We ran RPBE ΔSCF on r2SCAN+rVV10 geometries on a C atom (in C10H10Co2O4; bonded to O and Co, and to Ir of the surface) of reacted dicobalt hexacarbonyl tert-butylacetylene (split into C10H10Co2O4 (on Ir), CO (on Ir and O) and CO2 (with O from the slab, with no bond to the surface)) on Ir(111) with one fcc-bound O atom per four top-layer Ir atoms (2×2 periodicity) (at a coverage of 0.98/nm²) (remark: not checked against measurements; other products may be lower) and found that its core-level C 1s binding-energy shift (relative to C bonded to O and Co in gaseous CCTBA, after adding the adsorbate-free surface's work function) is -1.83 eV. When a C atom (in C7H20NSi, which has no bond to the surface; bonded to 2 H, C and N; one of 2 alike) of reacted SiMe3(NEt2) (turned into C7H20NSi (with H from the slab, with no bond to the surface)) on H-covered Ru(0001) (θ = 1 ML, fcc sites) (at a coverage of 0.99/nm²) is calculated with r2SCAN ΔSCF on r2SCAN+rVV10 geometries (remark: not checked against measurements; other products may be lower; the hole is probably overscreened in this small cell), the core-level C 1s binding-energy shift (relative to C bonded to 2 H, N and C in gaseous SiMe3(NEt2), after adding the adsorbate-free surface's work function) is 0.84 eV and the final-state (screening) part of the C 1s shift (relative to C bonded to 2 H, N and C in gaseous SiMe3(NEt2), after adding the adsorbate-free surface's work function) is -1.87 eV. When a C atom (bonded to 3 H and Al, and to Hf of the surface; one of 2 alike) of intact adsorbed AlMe3 on hydroxylated monoclinic HfO2 (-111) facet with 2.3 terminal OH and 2.3 μ-OH groups per nm² (at a coverage of 0.76/nm²) is calculated with HSE06 ΔSCF on r2SCAN+rVV10 geometries (remark: not checked against measurements), the C 1s binding energy shift relative to C bonded to 3 H and Al in gas-phase trimethylaluminum is -1.30 eV. When S on C's site in C (Fd-3m) (charge 0, atom: C with 3 C at 1.44 to 1.55 Å and 1 S at 1.71 Å, 1.7 Å from the defect) is calculated with r2SCAN ΔSCF (remark: such values missed their lab check), the C 1s core-level shift relative to the perfect crystal is -1.45 eV, the C 1s BE shift due to initial-state effects, relative to the perfect lattice is -0.88 eV and the core-hole screening component of the carbon 1s XPS chemical shift vs. the defect-free crystal is -0.57 eV. We ran HSE06 ΔSCF on r2SCAN+rVV10 geometries on a C atom (in C6H18HfN3; bonded to 3 H and N; one of 6 alike) of the adsorbed product of the step O-H* + Hf(NMe2)4 → O-Hf(NMe2)3* + HNMe2 on hydroxylated β-Ga2O3(010), with 5.8 terminal OH and 5.8 bridging OH per nm² (coverage 0.73 per nm²) (remark: not checked against measurements; the product may have lower forms) and found that its core-level shift (CLS) of C 1s referenced to the C atom with 3 H and one N as nearest neighbors in an isolated Hf(NMe2)4 molecule is -0.92 eV. When a C atom (in CF; bonded to F, and to 2 Ru of the surface) of reacted CF2 (split into CF (on Ru) and F (on Al)) on bare RuAl(110) (coverage 1.00 per nm²) is calculated with r2SCAN ΔSCF on r2SCAN+rVV10 geometries (remark: not checked against measurements; other products may be lower), the XPS chemical shift of C 1s vs. C bonded to 2 F in CF2(g) (adsorbate-free surface work function added) is -7.99 eV, the initial-state C 1s binding energy shift (vs. C bound to 2 F in gaseous CF2, work function of the adsorbate-free surface added) is -1.89 eV and the core-hole screening part of ΔEB(C 1s) relative to C coordinated by 2 F in CF2(g), with the adsorbate-free work function Φ added is -6.10 eV. When a C atom (in C10H24MoN3; bonded to 3 H and N; one of 2 alike) of the adsorbed product of the step O-H* + Mo(NtBu)2(NMe2)2 → O-Mo(NtBu)2(NMe2)* + HNMe2 on α-cristobalite SiO2(101) with 4.9 single silanols per nm² (coverage 0.61 per nm²) is calculated with r2SCAN ΔSCF on r2SCAN+rVV10 geometries (remark: not checked against measurements; the product may have lower forms), the core-level C 1s binding-energy shift (relative to C bonded to 3 H and N in gaseous Mo(NtBu)2(NMe2)2) is 0.47 eV, the initial-state part of the C 1s shift (relative to C bonded to 3 H and N in gaseous Mo(NtBu)2(NMe2)2) is 0.97 eV and the final-state (screening) part of the C 1s shift (relative to C bonded to 3 H and N in gaseous Mo(NtBu)2(NMe2)2) is -0.50 eV. When a C atom (bonded to 3 C and Ru; one of 2 alike) of intact adsorbed tricarbonyl(2,3-dimethylbutadiene)ruthenium on pristine molybdenum (110) substrate (at a coverage of 0.89/nm²) is calculated with RPBE ΔSCF on r2SCAN+rVV10 geometries (remark: not checked against measurements; at best metastable, as a reacted form is lower; a charge-transfer final state, so the main line may lie higher), the core-level C 1s binding-energy shift (relative to C bonded to 3 C and Ru in gaseous Ru(dmbd)(CO)3, after adding the adsorbate-free surface's work function) is -1.53 eV. We ran PBEsol ΔSCF on r2SCAN+rVV10 geometries on a C atom (bonded to 3 H and C; 6.5 Å above the adsorbate-free surface's top heavy atom) of intact adsorbed Si(OEt)4 on pristine rhodium (111) substrate (at a coverage of 1.01/nm²) (remark: not checked against measurements; the hole is probably overscreened in this small cell; a charge-transfer final state, so the main line may lie higher) and found that its core-level C 1s binding-energy shift (relative to C bonded to 3 H and C in gaseous Si(OEt)4, after adding the adsorbate-free surface's work function) is 1.34 eV. We ran PBEsol ΔSCF on r2SCAN+rVV10 geometries on a C atom (bonded to H and 2 O, and to Si of the surface) of intact adsorbed HCOOH on p(2×2) asymmetric-dimer reconstruction of clean Si(100) (at a coverage of 0.85/nm²) (remark: not checked against measurements; at best metastable, as a reacted form is lower) and found that its C 1s core-level shift relative to C bonded to H and 2 O in gas-phase HCOOH is -4.15 eV. We ran r2SCAN ΔSCF on the P-C pair (P_C–C_i) in 4H-SiC (P6_3mc) (4H polytype, charge +1, on the C site with 4 Si at 1.89 Å, atom: C with 1 C at 1.48 Å, 2 Si at 1.80 to 1.89 Å and 1 P at 1.87 Å, part of the defect) (remark: such values missed their lab check) and found that its C 1s BE shift referenced to the mean over C sites in the pristine host is 0.60 eV, its C 1s initial-state CLS vs. site-averaged C in the defect-free host is 0.92 eV and its final-state contribution to the C 1s core-level shift relative to the average over C sites in the perfect crystal is -0.32 eV. When a C atom (in CO; bonded to O, and to 3 W of the surface) of the adsorbed product of the step Ru(dmbd)(CO)3 → Ru(dmbd)(CO)2* + CO* (dmbd = 2,3-dimethylbutadiene) on pristine tungsten (110) substrate (at a coverage of 0.88/nm²) is calculated with RPBE ΔSCF on r2SCAN+rVV10 geometries (remark: not checked against measurements; the product may have lower forms), the C 1s core-level shift (work function of the adsorbate-free surface added) with respect to C bound to O and Ru in gaseous Ru(dmbd)(CO)3 is -3.26 eV.